Ni in place of one Ti atom 4.6 Å below the Si/Ti-terminated C54-TiSi2(131) surface, axes a < b < c by RPBE on rescaled rev-vdW-DF2 geometries (remark: the same calculation in rev-vdW-DF2 missed its lab check on pure metals) -> substitution energy (Ni taken from ferromagnetic solid Ni, Ti returned to solid Ti) 1.62 eV
Rh_Ti defect 5.1 Å beneath the Si/Ti-terminated (0001) surface of Ti5Si3 by rev-vdW-DF2 (remark: this method missed its lab check on pure metals) -> substitution energy (Rh taken from solid Rh, Ti returned to solid Ti) 0.40 eV
Ni in place of one Al atom in the top plane of the Al-terminated NiAl(100) surface by RPBE on rescaled rev-vdW-DF2 geometries (remark: the same calculation in rev-vdW-DF2 missed its lab check on pure metals; the clean slab may be magnetic) -> substitution energy (Ni taken from ferromagnetic solid Ni, Al returned to solid Al) 0.12 eV
Si-terminated hexagonal MoSi2(10-11) surface with one Si atom 4.5 Å below it replaced by Pd by rev-vdW-DF2 (remark: this method missed its lab check on pure metals) -> substitution energy (Pd taken from solid Pd, Si returned to solid Si) 1.31 eV
Mo(100) with one top-layer Mo atom replaced by Sb by rev-vdW-DF2 (remark: this method missed its lab check on pure metals) -> substitution energy (Sb taken from gaseous SbH3 minus 3/2 H2, Mo returned to solid Mo) -3.55 eV, segregation energy (from the like site 4.6 Å deep, negative if this site is favored) -3.27 eV
Cu(111) with one Cu atom 4.1 Å below the surface replaced by Nb by BEEF-vdW on rescaled rev-vdW-DF2 geometries (remark: the same calculation in rev-vdW-DF2 missed its lab check on pure metals) -> substitution energy (Nb taken from solid Nb, Cu returned to solid Cu) 1.24 eV
Ru(10-11) with one Ru atom 0.3 Å below the surface replaced by Co by BEEF-vdW on rescaled rev-vdW-DF2 geometries (remark: the same calculation in rev-vdW-DF2 missed its lab check on pure metals) -> substitution energy (Co taken from ferromagnetic solid Co, Ru returned to solid Ru) 0.08 eV
Mo substituting for one Si atom at a depth of 3.4 Å in Si/Ti-terminated TiSi(210), b < c < a setting by RPBE on rescaled rev-vdW-DF2 geometries (remark: the same calculation in rev-vdW-DF2 missed its lab check on pure metals) -> substitution energy (Mo taken from solid Mo, Si returned to solid Si) 2.66 eV, segregation energy (from the like site 5.0 Å deep, negative if this site is favored) -0.06 eV